Calculated properties

According to GGA-PBEsol, Al8C3Si3 [C2/m] has a DOS within ~0.4 eV of EF of 0.243 states/eV per atom. According to r2SCAN meta-GGA, tetragonal Cu15Al4 [P4/mmm] (under biaxial strain of +3% in the (001) plane) has a DOS within ~0.4 eV of EF of 0.296 states/eV per atom and a mean in-plane stress σ∥ (positive = tensile) of 2.635 GPa. According to TPSS, orthorhombic Fe3CoPt4Ni4 [Pmm2] (+2% uniaxial deformation along [100]) has a DOS within ~0.4 eV of EF of 0.866 states/eV per atom, a spin polarisation in the vicinity of the Fermi level of -52.68 % and a max. atomic spin moment ms of 3.125 μB. According to GGA-PBEsol, orthorhombic LiAlTaP3 [Ama2] (+4.5% shear, axes [001] and [010]) has a DOS within ~0.4 eV of EF of 0.296 states/eV per atom, an E_strained − E_unstrained of 1.397 meV atom⁻¹ and a shear component of the stress tensor of 0.496 GPa. At the TPSS level, monoclinic In3Ag5O4 [Pm] shows a DOS within ~0.4 eV of EF of 0.163 states/eV per atom. At the DFT-LDA level, Ti3C2Si [P63/mmc] (+3% biaxial strain in the (0001) plane) shows a DOS within ~0.4 eV of EF of 0.325 states/eV per atom. At the DFT-LDA level, hexagonal TaWMo2Se8 [P-6m2] shows a DOS within ~0.4 eV of EF of 0.202 states/eV per atom. At the GGA-PBEsol level, hexagonal CaHfFe4 [P-6m2] (FM) shows a DOS within ~0.4 eV of EF of 0.999 states/eV per atom, a spin polarisation in the vicinity of the Fermi level of -3.04 % and a max. atomic spin moment ms of 1.659 μB. According to DFT-LDA, monoclinic PtSTe [Cm] (+3% uniaxial deformation along [010]) has a DOS within ~0.4 eV of EF of 0.313 states/eV per atom. According to GGA-PBEsol, CsTlBr3 [Fm-3m] (on the lattice of CsTlCl3) (remark: doubtful) has a DOS within ~0.4 eV of EF of 0.178 states/eV per atom. According to DFT-LDA, SnSSe [P3m1] (on the lattice of MoSSe) has a DOS within ~0.4 eV of EF of 0.535 states/eV per atom. At the r2SCAN+rVV10 level, trigonal SnSTe [P3m1] shows a DOS within ~0.4 eV of EF of 0.400 states/eV per atom. According to DFT-LDA, trigonal TaNb3V2N6 [P3m1] (under biaxial strain of -0.75% in the (0001) plane) has a DOS within ~0.4 eV of EF of 0.173 states/eV per atom. At the GGA-PBEsol level, tetragonal MnFe2Ga [I4/mmm] (under biaxial strain of +2.25% in the (001) plane) shows a DOS within ~0.4 eV of EF of 0.914 states/eV per atom, a max. atomic spin moment ms of 2.333 μB and a mean in-plane stress σ∥ (positive = tensile) of 7.376 GPa. According to WC, trigonal CuZn5O6 [P3m1] (remark: doubtful) has a DOS within ~0.4 eV of EF of 0.247 states/eV per atom. According to GGA-PBEsol, rhombohedral Ta2WCo9 [R3m] (+1.5% uniaxial deformation along [11-20]) has a DOS within ~0.4 eV of EF of 0.984 states/eV per atom, an E_strained − E_unstrained of 2.952 meV atom⁻¹ and a uniaxial stress (tension positive) of 5.493 GPa. At the r2SCAN+rVV10 level, Na5LiSe6 [P-62m] (+1.6% uniaxial strain along [001]) shows a DOS within ~0.4 eV of EF of 0.179 states/eV per atom. At the WC level, monoclinic Ti2Ni2GeSi [P21/m] (+1% biaxial strain in (010), no Poisson relaxation) (remark: doubtful: the average over energy may be far from the value at the Fermi level itself, and can even change the other way) shows a DOS within ~0.4 eV of EF of 0.567 states/eV per atom. According to r2SCAN+D3(BJ), monoclinic TaSnPt2Te8 [P2/m] (under biaxial strain of -0.75% in the (001) plane) has a DOS within ~0.4 eV of EF of 0.517 states/eV per atom, an E_strained − E_unstrained of 0.749 meV atom⁻¹ and a mean in-plane stress σ∥ (positive = tensile) of -0.510 GPa. According to GGA-PBE, trigonal Al3InN2As2 [P3m1] (P3m1 ordering, 28% unlike pairs) has a DOS within ~0.4 eV of EF of 0.141 states/eV per atom and an energy difference ΔE with respect to the P3m1 arrangement having 22% dissimilar-atom pairs of 49.71 meV atom⁻¹. According to GGA-PBE, TaC [P3m1] (at 8 GPa) has a DOS within ~0.4 eV of EF of 0.386 states/eV per atom. According to GGA-PBEsol, Ti6CN5 [C2/m] (+2% biaxial strain in the (100) plane) has a DOS within ~0.4 eV of EF of 0.368 states/eV per atom, an E_strained − E_unstrained of 13.28 meV atom⁻¹ and a mean in-plane stress σ∥ (positive = tensile) of 11.11 GPa. According to DFT-LDA, trigonal TiMoS2Se2 [P3m1] (+1.5% [11-20] uniaxial strain, lateral dimensions fixed) (remark: doubtful: the average over energy may be far from the value at the Fermi level itself, and can even change the other way) has a DOS within ~0.4 eV of EF of 0.296 states/eV per atom. At the r2SCAN meta-GGA level, orthorhombic Sc3AlB2N6 [Amm2] (using the Ga3AlB2N6 cell parameters) (remark: doubtful) shows a DOS within ~0.4 eV of EF of 0.189 states/eV per atom.